We ran PBEsol+DMFT on the neutral point defect $\mathrm{v_{Mo}}$ in NbMoO$_{4}$ (#119) (30-atom supercell) and found that its maximum PM-phase persistent d-shell moment is 0.548 Bohr magnetons and its largest instantaneous d-shell magnetic moment is 1.689 Bohr magnetons.
We ran r²SCAN on a neutral O vacancy (next to 2 Hf and 1 Nb) in TiHf2NbO8 (Cmmm) (24-atom cell) and found that its total magnetic moment per cell is 2 Bohr magnetons.
We ran HSE06+D3 on Sr2TeBr2 (R-3m) and found that its calculated electronic band gap is 3.69 eV.
We ran HSEsol on the point defect $\mathrm{Pb_{Bi}}$ in Pd$_{3}$Bi$_{2}$MnO$_{8}$ (#2) (1 out of 4) and found that its total magnetic moment per cell is 5 Bohr magnetons and its highest spin magnetic moment among all atomic sites is 2.793 Bohr magnetons.
We ran GGA-PBEsol on Lu substituting for Ba in Ba3NiO4 (R-3c) (1 in 12) and found that its energy of substitution is -1.03 eV.
We ran SG4 on ordered Cs$_{0.625}$Na$_{0.375}$Te (#8) and found that its formation energy from the elements is -0.72 eV/atom.
We ran HISS on a (11-20)-oriented Hg$_{4}$ZnSe$_{2}$Te$_{3}$ surface (#160) (4.4 Å thick) and found that its calculated electronic band gap is 2.35 eV.
We ran PBEsol+DMFT on a (001) film of Fe2Pt (about 11 Å thick, with Ni for the outermost Fe) and found that its maximum PM-phase persistent d-shell moment is 2.432 Bohr magnetons and its largest instantaneous d-shell magnetic moment is 2.720 Bohr magnetons.
When a (010)-oriented Ag$_{2}$GeSSe$_{2}$ surface (#36) (7.1 Å thick) is calculated with HSE, the ionization potential (IP) is 6.17 eV.
We ran r²SCAN on a (001)-oriented Rh$_{2}$Ga$_{5}$ surface (#15) (3.6 Å thick) and found that its workfunction is 4.46 eV.
We ran DFT-LDA on the point defect $\mathrm{Re_{Ta}}$ in L12 TaCo$_{3}$ (#221) (1 out of 8) and found that its density of states N(E) averaged over approximately E$_{F}$ ± 0.4 eV is 1.034 states/eV per atom.
We ran HSE on V substituting for Al in elpasolite Rb2NaAlF6 (Fm-3m) (1 in 4) and found that its calculated occupied-unoccupied gap is 3.605 eV, its total magnetic moment per cell is 2 Bohr magnetons and its highest spin magnetic moment among all atomic sites is 1.870 Bohr magnetons.
When the point defect $\mathrm{Ge_{Si}}$ (4-fold site) in La$_{2}$Pt$_{4}$InSi$_{3}$ (#21) (1 out of 9) is calculated with TM (remark: doubtful: it includes the strain energy of another functional's geometry), the energy of substitution is 0.00 eV.
We ran SG4 on Y3Ru3Ga8 (C2/m) and found that its density of states N(E) averaged over approximately E$_{F}$ ± 0.4 eV is 0.536 states/eV per atom.
When a (100)-oriented NbPd$_{2}$ surface (#139) (6.7 Å thick) is calculated with r²SCAN, the workfunction is 4.36 eV.
When a (100)-oriented Sc$_{4}$GeO$_{8}$ surface (#12) (10.1 Å thick) is calculated with DFT-LDA, the E$_{vac}$ − E$_{CBM}$ is 4.75 eV.
When Sr$_{2}$Cu$_{3}$NiAs$_{4}$ (#115) is calculated with GGA-PBEsol, the density of states N(E) averaged over approximately E$_{F}$ ± 0.4 eV is 0.406 states/eV per atom.
When the neutral point defect $\mathrm{O_{i}}$ in CsPb$_{2}$F$_{5}$ (#139) (32-atom supercell, elemental reference states) is calculated with GGA-PBEsol, the energy of formation is 1.16 eV.
We ran vdW-DF on a free-standing 2D crystal of In$_{2}$Ga$_{2}$Se$_{3}$Te (#6) (layer count 2) (remark: doubtful) and found that its ionization potential (IP) is 5.49 eV.
When a (100)-oriented Co$_{2}$Ni$_{8}$Zn surface (#12) (18.2 Å thick) is calculated with GGA-PBEsol, the γ$_{surf}$ is 3.06 J m-2.
We ran HISS on Ga2V2O7 (C2/m) and found that its calculated electronic band gap is 1.31 eV.
When a (10-10)-oriented C14 Laves phase YbCd$_{2}$ surface (5.1 Å thick) is calculated with GGA-PBEsol (remark: doubtful), the density of states N(E) averaged over approximately E$_{F}$ ± 0.2 eV is 1.471 states/eV per atom.
When the point defect $\mathrm{Mo_{Ti}}$ in Ti$_{2}$AlSn (#123) (1 out of 16) is calculated with r²SCAN, the density of states N(E) averaged over approximately E$_{F}$ ± 0.4 eV is 0.659 states/eV per atom.
When a (010)-oriented CaMg$_{5}$Se$_{6}$ surface (#12) (11.7 Å thick) is calculated with HISS+SOC, the calculated direct band gap is 2.293 eV.
We ran r2SCAN+D3(BJ) on a (100)-oriented GaAs surface (#136) (10.4 Å thick) and found that its ionization potential (IP) is 5.26 eV. Experiment gives GaAs (F-43m) an ionisation energy of 5.4 eV (single crystal, (100) face, 298 K, photoemission yield spectroscopy).
We ran OFR2 on the neutral point defect $\mathrm{Zn_{Sn}}$ in La$_{2}$Zn$_{5}$Sn (#11) (32-atom supercell, elemental reference states) (remark: doubtful: it includes the strain energy of another functional's geometry) and found that its energy of formation is 1.34 eV.
When the point defect $\mathrm{Cd_{Mg}}$ (site 1 of 4) in Mg$_{9}$In$_{2}$Al (#123) (1 out of 36) is calculated with optB88-vdW (remark: doubtful: it includes the strain energy of another functional's geometry), the energy of substitution is -0.11 eV.
When a neutral Pb vacancy in PbPdO2 (Imma) (32-atom cell, from the pure elements) is calculated with r²SCAN, the energy of formation is 3.55 eV.
When the neutral point defect $\mathrm{H_{i}}$ in NpAsS (#129) (24-atom supercell, elemental reference states) is calculated with GGA-PBEsol, the energy of formation is 0.86 eV.
We ran DFT-LDA on Ti5SiCN3 (Imm2) (remark: doubtful: it includes the strain energy of another functional's geometry) and found that its formation energy from the elements is -1.36 eV/atom.
When ZrPd$_{3}$Hg$_{4}$ (#139) is calculated with GGA-PBEsol (remark: doubtful: the cell and its end members may not have kept one structure), the mixing energy relative to ZrHg and PdHg in the P4/mmm structure is 124.7 meV atom⁻¹.
When the point defect $\mathrm{Al_{Ga}}$ (10-fold site) in BaZn$_{2}$Ga$_{6}$ (#123) (1 out of 24) is calculated with r2SCAN+SOC (remark: doubtful: it includes the strain energy of another functional's geometry), the energy of substitution is -0.13 eV.